Compound & Symmetry & Method & Result \\
\hline
orthorhombic GeSiZr & Cmcm, #63 & r2SCAN meta-GGA & intrinsic (phonon-limited) resistivity along the easy transport direction at 300 K 14.89 uOhm cm; resistivity anisotropy ρ_max/ρ_min 3.81; electrical resistivity due to phonon scattering at 77 K, calculated with Ziman's formula and the r2SCAN functional 2.34 uOhm cm; temperature coefficient of the phonon-limited resistivity at 300 K in r2SCAN 0.386 % per K; electron transport lifetime τ_tr at 300 K (Drude model, r2SCAN) 21.9 fs; r2SCAN plasma frequency 3.31 eV \\
tetragonal InTeTh & P4/nmm, #129 & GGA-PBEsol & intrinsic (phonon-limited) resistivity along the easy transport direction at 300 K 18.64 uOhm cm; resistivity anisotropy ρ_max/ρ_min 1.29; electron-phonon resistivity at 77 K in the Ziman approximation 4.17 uOhm cm; temperature coefficient of the phonon-limited resistivity at 300 K 0.34 % per K; Drude scattering time τ at 300 K 12.3 fs; ħω_p (PBEsol) 4.44 eV \\
trigonal MgPd₂Sn₂ & P3̄m1, #164 & GGA-PBEsol & intrinsic (phonon-limited) resistivity along the easy transport direction at 300 K 8.08 uOhm cm; resistivity anisotropy ρ_max/ρ_min 1.73; electron-phonon resistivity at 77 K in the Ziman approximation 2.15 uOhm cm; temperature coefficient of the phonon-limited resistivity at 300 K 0.35 % per K; Drude scattering time τ at 300 K 19.1 fs; ħω_p (PBEsol) 4.77 eV \\
tetragonal BiNa & P4/mmm, #123 & GGA-PBEsol & intrinsic (phonon-limited) resistivity along the easy transport direction at 300 K 19.42 uOhm cm; resistivity anisotropy ρ_max/ρ_min 2.65; electron-phonon resistivity at 77 K in the Ziman approximation 6.01 uOhm cm; temperature coefficient of the phonon-limited resistivity at 300 K 0.34 % per K; Drude scattering time τ at 300 K 3.8 fs; ħω_p (PBEsol) 7.28 eV \\
Nb2C & P-3m1 & GGA-PBEsol & intrinsic (phonon-limited) resistivity along the easy transport direction at 300 K 34.15 uOhm cm; resistivity anisotropy ρ_max/ρ_min 1.05; resistivity of a square wire of width 8 nm at 300 K 62.0 uOhm cm \\
ScIr3B & Pm-3m & GGA-PBEsol & intrinsic (phonon-limited) resistivity along the easy transport direction at 300 K 25.17 uOhm cm; resistivity anisotropy ρ_max/ρ_min 1.00; resistivity of a square wire of width 8 nm at 300 K 43.8 uOhm cm \\
Zr2GaN & P63/mmc & r2SCAN meta-GGA & intrinsic (phonon-limited) resistivity along the easy transport direction at 300 K 27.52 uOhm cm \\
hexagonal B₂Hf₂Sn & P6₃/mmc, #194 & r2SCAN meta-GGA & intrinsic (phonon-limited) resistivity along the easy transport direction at 300 K 7.18 uOhm cm; resistivity anisotropy ρ_max/ρ_min 1.68; electrical resistivity due to phonon scattering at 77 K, calculated with Ziman's formula and the r2SCAN functional 1.19 uOhm cm; temperature coefficient of the phonon-limited resistivity at 300 K in r2SCAN 0.397 % per K; electron transport lifetime τ_tr at 300 K (Drude model, r2SCAN) 21.4 fs; r2SCAN plasma frequency 5.25 eV \\
Mg6HgCd2 & P-62m & GGA-PBEsol & intrinsic (phonon-limited) resistivity along the easy transport direction at 300 K 9.18 uOhm cm; resistivity anisotropy ρ_max/ρ_min 1.11; electron-phonon resistivity at 77 K in the Ziman approximation 1.80 uOhm cm; temperature coefficient of the phonon-limited resistivity at 300 K 0.36 % per K; Drude scattering time τ at 300 K 15.3 fs; ħω_p (PBEsol) 5.71 eV \\
cubic NbTa & Pm3̄m, #221 & GGA-PBEsol & intrinsic (phonon-limited) resistivity along the easy transport direction at 300 K 13.92 uOhm cm; resistivity anisotropy ρ_max/ρ_min 1.00; electron-phonon resistivity at 77 K in the Ziman approximation 2.43 uOhm cm; temperature coefficient of the phonon-limited resistivity at 300 K 0.35 % per K; Drude scattering time τ at 300 K 4.2 fs; ħω_p (PBEsol) 9.19 eV \\
hexagonal B₂IrRh & P6̄m2, #187 & GGA-PBEsol & intrinsic (phonon-limited) resistivity along the easy transport direction at 300 K 5.25 uOhm cm; resistivity anisotropy ρ_max/ρ_min 1.60; electron-phonon resistivity at 77 K in the Ziman approximation 0.87 uOhm cm; temperature coefficient of the phonon-limited resistivity at 300 K 0.41 % per K; Drude scattering time τ at 300 K 29.0 fs; ħω_p (PBEsol) 4.91 eV \\
rhombohedral Ca₂GaSi₃ & R3m, #160 & GGA-PBEsol & intrinsic (phonon-limited) resistivity along the easy transport direction at 300 K 53.90 uOhm cm; resistivity anisotropy ρ_max/ρ_min 1.04; electron-phonon resistivity at 77 K in the Ziman approximation 8.43 uOhm cm; temperature coefficient of the phonon-limited resistivity at 300 K 0.37 % per K; Drude scattering time τ at 300 K 13.4 fs; ħω_p (PBEsol) 2.58 eV \\